HSE06 hybrid DFT gives hilgenstockite (Ca4O(PO4)2) a calculated minimum direct band gap of 6.19 eV.
r2SCANh gives HfSnO4 (P2/c) a calculated minimum direct band gap of 5.19 eV, a mass density of 8.33 g/cm³ and an energy relative to the most stable decomposition products of 30 meV/atom.
Experimentally, PbTe (Fm-3m) has a smallest direct gap of 0.32 eV (rocksalt, 300 K) and a band gap of 0.31 eV (rock salt, 300 K). HSE06 hybrid DFT gives altaite (PbTe) a calculated minimum direct band gap of 1.16 eV and a calculated Eg^SOC of 0.21 eV.
HSE06 hybrid DFT predicts that Sr2Sc2O5 (C2/m, #12) has a calculated minimum direct band gap of 5.13 eV.
HSE06 hybrid DFT predicts that Pr3Re2O9 (P-1) (remark: 4f levels left out) has a calculated minimum direct band gap of 1.25 eV and a calculated Eg^SOC of 1.15 eV.
HSE06 hybrid DFT predicts that MgCdS2 (P-4m2, #115) has a calculated minimum direct band gap of 3.15 eV and a calculated Eg^SOC of 3.12 eV.
HSE06 hybrid DFT predicts that Lu2CdSe4 (Fd-3m) has a calculated minimum direct band gap of 1.51 eV.
HSE06 hybrid DFT predicts that Ag2ZnSnSe3S (Cm, #8) has a calculated minimum direct band gap of 0.78 eV and a calculated Eg^SOC of 0.75 eV.
r2SCAN meta-GGA predicts that Bi3GaS6 (Cmc2_1, #36) has a calculated minimum direct band gap of 1.85 eV.
HSE06 hybrid DFT gives CsV2Br6 (P-31m, #162) a calculated minimum direct band gap of 1.14 eV.
HSE06 hybrid DFT gives Rb2GeS3 (C2/m, #12) a calculated minimum direct band gap of 3.49 eV and a calculated Eg^SOC of 3.41 eV.
HSE06 hybrid DFT predicts that AgMg2AlSe4 (I-42m, #121) has a calculated minimum direct band gap of 2.95 eV and a calculated Eg^SOC of 2.88 eV.
HSE06 hybrid DFT predicts that CsC4O3N2H4Br (P2_1/c, #14) has a calculated minimum direct band gap of 4.44 eV.
HSE06 hybrid DFT gives MoSI (F-43m, #216) a calculated minimum direct band gap of 1.95 eV.
HSEsol predicts that Ca5Pb2MgBr16 (Cm, #8) has a calculated minimum direct band gap of 4.84 eV, a mass density of 3.89 g/cm³ and an energy relative to the most stable decomposition products of 15 meV/atom.
HSE06 hybrid DFT predicts that CsN3O4 (Pca2_1, #29) has a calculated minimum direct band gap of 4.60 eV and a calculated Eg^SOC of 4.60 eV.